We ran AMSET without the carriers' screening of phonons (r2SCAN's bands fitted to HSE06's, with spin-orbit coupling) on TiHgCu<sub>2</sub>Te<sub>4</sub> [P-42m] (temperature: 900, bands: hse06, carriers: electrons, doping: 19) and found that its Seebeck coefficient calculated with AMSET at 900 K and an electron concentration of 10¹⁹ cm⁻³ is -367 μV K⁻¹, its maximum n-type power factor at 900 K (AMSET) is 10.8 μW/(cm K²), its maximum n-type power factor along the best axis at 900 K (AMSET) is 14.3 μW/(cm K²), its best-to-worst-axis S²σ ratio at 900 K from AMSET, at the electron concentration that maximizes the best-axis S²σ is 3.7 and its peak dimensionless figure of merit for electron carriers at 900 K with an assumed phonon thermal conductivity κ<sub>ph</sub> is 0.66.
When TiZn<sub>3</sub>Ge<sub>2</sub>N<sub>6</sub> [Pna2<sub>1</sub>] is calculated with r2SCAN, on the structure from HSE06, the optical relative permittivity at the r²SCAN level is 6.05.
We ran r2SCAN+rVV10 on the (0001) surface of PbSi<sub>2</sub>Se<sub>2</sub> [P-3m1] and found that its surface energy σ is 0.30 J/m2.
We ran r2SCAN on Ti<sub>9</sub>Sc<sub>8</sub>ZnN<sub>18</sub> [P4/mmm] and found that its ΔE<sub>f</sub> is -1.90 eV atom⁻¹.
We ran HSE06 on GaO<sub>2</sub>H [Pmn2<sub>1</sub>] and found that its calculated VBM–CBM gap is 3.60 eV. When GaO2H (α, orthorhombic, Pnma) is measured, the optical gap is 5.27 eV (direct allowed, sol-gel film on quartz annealed at 300 C, UV-VIS absorption).
We ran r2SCAN on NaY3Se4 [R-3m] and found that its compression modulus is 56 GPa.
We ran r2SCAN+U on LaCr3O6 [Pnma] (temperature: 600) (remark: without scattering by spins) and found that its largest principal value of the r2SCAN+U BTE lattice thermal conductivity tensor at 600 K is 5.11 W/m·K, its average κ<sub>L</sub> at 600 K without isotope scattering (r2SCAN+U, phonon BTE) is 3.88 W/m·K, its r2SCAN+U phonon thermal conductivity in the a direction at 600 K from Boltzmann transport theory is 3.26 W/m·K, its κ<sub>lat</sub>,b (600 K, BTE, r²SCAN+U) is 5.11 W/m·K and its phonon thermal conductivity in the c direction at 600 K from the BTE with r2SCAN+U force constants is 2.96 W/m·K.
We ran r2SCAN on CaZn3O4 [Pmn21] and found that its shear modulus of elasticity is 27 GPa and its Young's modulus E is 75 GPa.
When In<sub>5</sub>Pt<sub>3</sub>Cs<sub>9</sub> [P-6m2] is calculated with r2SCAN, the volume is 72.8 Å3/atom.
We ran PBEsol on AlB2-type NbB2 [P6/mmm] and found that its electron-phonon resistivity at 300 K along the direction of highest conductivity is 8.35 μΩ·cm, its maximum-to-minimum directional resistivity ratio is 1.04, its Ziman resistivity ρ<sub>e</sub>-ph at T = 77 K is 0.71 μΩ·cm, its temperature coefficient of the phonon-limited resistivity at 300 K is 0.450 % per K, its Drude relaxation time at 300 K is 7.9 fs and its Drude plasma frequency ω<sub>p</sub> from PBEsol is 8.53 eV.
We ran r2SCAN+rVV10 on the (102) surface of AlMg<sub>2</sub>AgSe<sub>4</sub> [I-42m] and found that its surface energy σ is 0.62 J/m2.
We ran r2SCAN on TiMgSc<sub>2</sub>B<sub>4</sub>N<sub>2</sub> [R3m] and found that its volume is 10.0 Å3/atom.
When FeNiPt [P3112] is calculated with phonons alone in PBEsol, with the spins held in order, at 300 K, the phonon-limited electrical resistivity at 300 K is 4.44 μΩ·cm and the electronic mean free path ℓ (300 K, phonon scattering only) is 43.5 nm.
We ran PBEsol on Mn<sub>5</sub>NiN<sub>5</sub> [P4/mmm] and found that its compression modulus is 222 GPa.
When V<sub>3</sub>HfO<sub>9</sub> [Cmc2<sub>1</sub>] is calculated with r2SCAN+U, the mass density is 4.40 g cm⁻³ and the energy above the lowest-energy combination of other phases is 57 meV per atom.
When the (02-21) surface of Ga<sub>8</sub>Sr<sub>4</sub>Ge<sub>15</sub> [R3] is calculated with r2SCAN+rVV10, the surface energy σ is 0.97 J/m2.
We ran r2SCAN on W2AlSi3 [P4mm] and found that its ΔE<sub>f</sub> is -0.27 eV atom⁻¹.
When K5Ge2Se5 [P-1] is calculated with HSE06, the calculated direct gap E<sub>g</sub>^dir is 2.07 eV and the bandgap calculated with spin–orbit coupling (SOC) is 2.04 eV.
We ran r2SCAN on ScYLiNaSeS<sub>3</sub> [R3m] and found that its ε(0) is 16.4.
When Gd3O3N [P-31m] is calculated with r2SCAN, the ΔE<sub>f</sub> is -2.95 eV atom⁻¹.
We ran r2SCAN on monoclinic Y2O3 [C2/m] and found that its ΔE<sub>f</sub> is -3.84 eV atom⁻¹. Measurements on Y2O3 (C-type, Ia-3) find a formation enthalpy of -1905 kJ/mol.
We ran r2SCAN on the (130) surface of BiLaO<sub>2</sub>Se [Cmcm] and found that its surface energy σ is 0.67 J/m2.
We ran HSE06 on orthorhombic TlF [Pbcm] and found that its in-plane ⟨m<sub>h</sub>*⟩ (HSE06) is 1.55 m_e.
We ran r2SCAN on the (10-14) surface of Ga<sub>3</sub>Mg<sub>3</sub>N<sub>5</sub> [R3m] (remark: may be polar) and found that its surface energy σ is 1.93 J/m2.